Calculated properties

a-SiO₂ surface with OH coverage of 4.1 nm⁻², etch step (*O)2SiCl2 + HCl(g) + H2O(g) → (*O)SiCl3 + *OH + H2O(g) (HCl breaking the Si-O back bond, with H2O as the proton's relay; once the site has reacted with 1 HCl), site: Si, initial bonds: O 1.60 Å, O 1.61 Å, Cl 2.02 Å, Cl 2.04 Å, bond broken: 1.61 Å, cell area: 1.45 nm² / r²SCAN+rVV10 (remark: not checked against measurements; one patch of a glass that a learned potential made; one site of one small amorphous model; the surface is metastable, as it has a lower form) / combined adsorption energy E_ads of both molecules in the pre-reaction complex (negative if favourable): -1.27 eV / ΔE (separated reactants → separated products): -0.14 eV / E(adsorbed products) − E(separated reactants): -0.70 eV / energy required to desorb the volatile reaction product: 0.56 eV